Computed values

compound	theory	remark	result
AlF3(01-12) with a Ti5Si3(10-10) overlayer	r2SCAN+rVV10	this method failed a lab check: work of separation	interfacial work of separation 1.25 J/m2
Cmce LaOS(201) on P42/mnm MgF2(100)	r2SCAN+rVV10 with HSE06 band edges	-	valence band step from MgF2 to LaOS 5.29 eV; conduction band step from MgF2 to LaOS -1.83 eV
P63/mmc MoS2(0001) on F-43m GaN(111)A	r2SCAN+rVV10 with HSE06 band edges	-	valence band step from GaN to MoS2 1.91 eV; conduction band step from GaN to MoS2 0.35 eV
CuGa2 on GaAs(001)	r2SCAN with HSE06 band edges	this method failed its lab check	n-type SBH 0.75 eV; p-type SBH 0.48 eV
HfSi(210) covered by TiN(001)	r2SCAN+rVV10	-	interfacial work of separation 1.78 J/m2; work of adhesion W_ad (at most 2γ_metal) 1.78 J/m2; θ_c 90 degrees; interfacial distance 1.88 Å
cubic ZnS(110) deposited on AlP(110)	r2SCAN+rVV10 with HSE06 band edges	-	valence band step from AlP to ZnS -0.64 eV; conduction band step from AlP to ZnS 0.50 eV
MnO2(100) with a Cr(100) overlayer	r2SCAN+rVV10	-	shortest interfacial contact distance 1.91 Å; interface dipole -3.03 eV
crystalline Ta3Os/a-HfSiO4, with 4.5 interfacial O atoms per nm²	DFT (r2SCAN)	a learned potential made the glass	Φ_m of the separated electrode 4.821 eV; unrelaxed work of separation 1.638 J/m2
1L-GeS contacted by Ta(110)	r2SCAN+rVV10 with HSE06 band edges	the sheet didn't stay whole; this method failed a lab check: a barrier's change between two contacts, against spectra	n-type SBH 1.281 eV; p-type SBH 1.118 eV
TiO2(112) (I4_1/amd) with a Zr3Si(100) overlayer	r2SCAN+rVV10	-	shortest interfacial contact distance 1.84 Å; interface dipole -1.75 eV
NiGa/N-terminated diamond(100) stack	DFT (r2SCAN)	-	interfacial energy σ 3.55 J/m2
Bi4Ge3O12(110) with a TaN(10-11) (P-62m) overlayer	r2SCAN+rVV10	this method failed a lab check: work of separation	interfacial work of separation 1.86 J/m2